Calculated properties

When CuIn$_{4}$GaO$_{8}$ (space group F-43m, #216) is calculated with r2SCAN, the largest spin moment on one atom is 0.253 μB.
When Ho$_{2}$CN$_{2}$O$_{2}$ (space group P-3m1, #164) is calculated with TASK, the largest spin moment on one atom is 3.874 μB.
We ran PBEsol on cubic Mn$_{3}$B$_{7}$O$_{13}$Br boracite (120° magnetically ordered state) and found that its largest spin moment on one atom is 4.061 μB and its energy relative to the parallel start is -2.232 meV per Mn atom.
We ran HSE06 on Lu2CoCuO6 (space group R-3) and found that its largest spin moment on one atom is 0.967 μB.
When Ba$_{2}$UCoO$_{6}$ (space group Fm-3m, #225) is calculated with PBEsol+U, the largest spin moment on one atom is 2.420 μB.
When BaLaNiSbO6 (space group Cm) (at 4 GPa) is calculated with r2SCAN, the largest spin moment on one atom is 1.679 μB.
When MnBeZn$_{2}$S$_{4}$ (space group I-42m, #121) is calculated with optB86b-vdW, the largest spin moment on one atom is 4.201 μB.
When RhCoPtAl (space group Pmmm) (spins up-up-down) is calculated with PBEsol, the largest spin moment on one atom is 1.309 μB, the energy relative to the parallel start is -14.91 meV per Co atom, the density of states within about 0.4 eV of the Fermi level is 1.219 states/eV per atom and the spin polarisation near the Fermi level is -13.56 %.
We ran HSE06 on La$_{4}$Ni$_{3}$PtO$_{10}$ (space group P-1, #2) (biaxial ε$_{∥}$ = -1%, (001) plane) and found that its largest spin moment on one atom is 1.718 μB, its energy relative to the unstrained cell is 2.100 meV/atom and its mean in-plane stress, positive in tension is -2.383 GPa.
We ran HSE12s on NiAg$_{2}$Mn$_{2}$O$_{6}$ (space group R-3, #148) (remark: not the ground state) and found that its largest spin moment on one atom is 3.164 μB.
When C$_{14}$H$_{24}$N$_{2}$NiO$_{15}$P$_{4}$ (space group C2/c, #15) (biaxial ε$_{∥}$ = -1%, (001) plane) is calculated with N12-SX, the largest spin moment on one atom is 1.702 μB.
When C$_{8}$H$_{28}$F$_{6}$N$_{2}$O$_{4}$V$_{2}$ (space group P-1, #2) (at a pressure of 0.5 GPa) is calculated with HSE06+D3(BJ), the largest spin moment on one atom is 1.049 μB.
We ran PBEsol+SOC on BaCoC$_{2}$O$_{6}$ (space group R-3m, #166) (FM state) and found that its largest spin moment on one atom is 2.580 μB and its largest orbital moment on one atom, in size is 0.406 μB.
When Co3DyB2 (space group P6/mmm) is calculated with PBEsol+SOC, the largest spin moment on one atom is 4.687 μB and the largest orbital moment on one atom, in size is 2.534 μB.
We ran HSE06 on Pd$_{6}$MnNiS$_{8}$ (space group P2/m, #10) and found that its largest spin moment on one atom is 4.325 μB.
When Zn$_{2}$VSe$_{4}$ (space group I-4, #82) (biaxial ε$_{∥}$ = +1.2%, (001) plane) is calculated with HSE06, the largest spin moment on one atom is 1.207 μB.